Crystal  Space group  Case  Functional  Remark  Result
alpha-GaN  -  (B<sub>Ga</sub>–Sc<sub>Ga</sub>) defect complex, charge +1, spin 1/2, about Cs symmetry, nucleus: Ga with 4 N at 1.94 to 1.95 Å, 3.49 Å from the atom with the most spin  HSE06 hybrid DFT  -  ⁶⁹Ga nuclear quadrupole coupling eQV_zz/h 1.97 MHz; η<sub>Q</sub> 0.51; net spin within the atom's Voronoi cell -0.002 electrons; atomic s spin population ρ<sub>s</sub> (PAW sphere) -0.001 electrons; p-orbital spin population in the atom's PAW sphere -0.001 electrons
bare Al(111)  -  band of the antisymmetric Ru-Al stretch of Al bonded to eight Al and Ru (mixed with the motion of the slab's own bonds; one mode per cell) at the reacting site after the step RuCp2 → Ru(C5H5)* + C5H5*, 1.1 nm² cell  DFT (PBEsol)  such values missed their lab check in r2SCAN+rVV10; the product may have lower forms; less sure, as it couples to atoms that were held  harmonic vibrational wavenumber ν̃ 388 cm^-1
oxygen vacancy close to the interface between nitrided SiO<sub>2</sub> and Si(110)  -  3.4 Å into the amorphous SiO2 from interface 1, at a site bonded to 2 Si  HSE06 hybrid DFT  one site in one model; one charge is only metastable; this method missed its lab check  +2/0 trap level above the silicon valence band edge -0.70 eV; CTL (+2/0) depth below the Si CBM 1.83 eV; +2/0 trap level above the valence band edge of amorphous SiO<sub>2</sub> 2.83 eV; E<sub>C</sub> − E<sub>t</sub> (+2/0, a-SiO<sub>2</sub>) 4.64 eV; +1/0 trap level above the silicon valence band edge -1.45 eV; CTL (+1/0) depth below the Si CBM 2.58 eV
a-Ga-Zn-O (cation ratio Ga:Zn = 1:1)  -  O atom (bonded to 1 Ga and 2 Zn; to 1 Ga and 3 Zn without the defect; 3.89 Å from the defect) at interstitial H (charge -1; as a hydroxyl; nearest metals Zn at 2.4 Å, Zn at 2.5 Å, Ga at 2.6 Å, Ga at 2.7 Å and Zn at 2.7 Å)  HSE06 on r²SCAN geometries  such values missed their lab check; a learned potential made the glass; metals trap two of the electrons; includes a lasting rearrangement of the glass  ¹⁷O NMR quadrupolar coupling parameter C_Q 4.56 MHz
aqueous-phase oxidation of the germanium–silicon bond in GeH(SiH<sub>3</sub>)<sub>2</sub>-SiH<sub>3</sub> (a model cluster for SiGe) using H<sub>2</sub>O<sub>2</sub> as the oxidant along with NH<sub>3</sub>  -  3 further explicit waters, etchant at 1 mol/L, its parts already together, an alternative to the lowest path found, multistep oxidation  r²SCAN-D4/SMD//B3LYP-D4  this method missed its lab check; ωB97M-V's barriers for Ge and SiGe are far above those from measured etch rates  Gibbs energy of activation at 25 °C taken as the largest increase from the reactants or any preceding minimum 58.3 kJ mol⁻¹
Pca2_1 Hf<sub>0.5</sub>Zr<sub>0.5</sub>O<sub>2</sub> (011) slab in vacuum (8 cation layers)  -  polar axis c, Hf and Zr in alternate planes, at +1.5% biaxial strain, bare  r²SCAN+rVV10  not checked against measurements; includes the effect of the field from its faces' net charge; it may have no barrier to the lower form; only metastable  half the slab's total excess 2D stress along the 5.33 Å lattice vector (tensile positive) -2.39 N/m; surface excess stress per side of the slab, at right angles to the 5.33 Å cell axis (negative if compressive) 3.33 N/m; absolute in-plane excess shear stress per surface parallel to the 5.33 Å cell edge 1.65 N/m
Ir(cod)(Cp)* + O* → Ir(cyclo-CH<sub>2</sub>CH<sub>2</sub>CHCHCH<sub>2</sub>CHCHCH)(Cp)* + OH* step on Ir(100)  -  cod: 1,5-cyclooctadiene  harmonic transition-state theory on RPBE//rev-vdW-DF2  -  common logarithm of the rate constant of the forward reaction in s⁻¹ per site, at 200 °C and unit coverages -0.4; common logarithm of the rate constant of the forward reaction in s⁻¹ per site, at 300 °C and unit coverages 1.9; common logarithm of the rate constant of the forward reaction in s⁻¹ per site, at 400 °C and unit coverages 3.5
bare Co(0001)  -  Si atom (in C3H9Si; bonded to 3 C, and to 3 Co of the surface) of the adsorbed product of the step SiHMe3 → SiMe3* + H*, coverage 1.19 per nm²  r²SCAN ΔSCF on r²SCAN+rVV10 geometries  not checked against measurements; the product may have lower forms  core-level Si 2p3/2 binding-energy shift (relative to Si bonded to H and 3 C in gaseous SiHMe3, after adding the adsorbate-free surface's work function) -1.52 eV; initial-state part of the Si 2p3/2 shift (relative to Si bonded to H and 3 C in gaseous SiHMe3, after adding the adsorbate-free surface's work function) 1.35 eV; final-state (screening) part of the Si 2p3/2 shift (relative to Si bonded to H and 3 C in gaseous SiHMe3, after adding the adsorbate-free surface's work function) -2.87 eV
reaction AlH(acac)* → AlH* + acac* on Al-terminated Ni<sub>2</sub>Al<sub>3</sub>(10-11)  -  acac: acetylacetonate  optB88-vdW//rev-vdW-DF2  this method puts whole depositions too far uphill  reaction energy at infinite separation of the adsorbed species 0.21 eV
W  Im-3m  Rh randomly substituted for W, 12.0 per 100 lattice sites  DFT (PBEsol)  -  density of states at the Fermi level 0.70 states/(eV atom)
monoclinic P21/c Hf<sub>0.5</sub>Zr<sub>0.5</sub>O<sub>2</sub> with 6.25% cation-site Ca doping and 3.12% of O sites vacant for charge compensation  -  clamped to the polar phase's (001) plane at +2% biaxial strain, in its own lowest orientation, one quasi-random Hf15Zr15Ca2O62 cell  r²SCAN+rVV10  not checked against measurements  relative energy with respect to the ferroelectric Pca2_1 film -53.4 meV per formula unit
monoclinic HfO<sub>2</sub> (110) twin boundary, La on Hf site  -  substituting for Hf 1.8 Å from the boundary plane, charge -1, one solute atom per 1.15 nm²  r2SCAN meta-GGA  not checked against measurements; no finite-size charge correction  ΔE<sub>seg</sub> from a substitutional site in bulk HfO<sub>2</sub> (negative = attractive) -0.52 eV